Computed values

an N dangling bond (backed by two Si) near the interface of Si3N4 on the polar faces of GaN, 2.7 Å into the amorphous Si3N4 from interface 1, the Ga face, (0001), of GaN against Si3N4 by TASK (remark: one site in one model; shallow levels aren't counted; the carrier is trapped on other atoms nearby) => stable charge with the Fermi level at the VBM of GaN 1 e, stable charge with the Fermi level at the CBM of GaN -1 e